Simulation summary

Within r2SCAN molecular dynamics, the recoil ejection of Al from the surface of OH-bearing amorphous Al₂O₃, rearranged (individual trajectory of aluminum recoiling perpendicularly outward from 3.04 Å below the slab's highest atom, initial kinetic energy 20.33 eV, 4 Al–O bonds to the surface, 0 K, 1.11 nm² cell) (remark: a learned potential made the glass) is found to have an attractive force drawing Al back to the surface after 4.53 fs of 4.34 eV/Å, an attractive force drawing Al back to the surface after 9.34 fs of 6.53 eV/Å, an attractive force drawing Al back to the surface after 13.73 fs of 6.98 eV/Å, an attractive force drawing Al back to the surface after 19.75 fs of 6.90 eV/Å, an attractive force drawing Al back to the surface after 26.98 fs of 3.57 eV/Å and an attractive force drawing Al back to the surface after 33.96 fs of 2.69 eV/Å.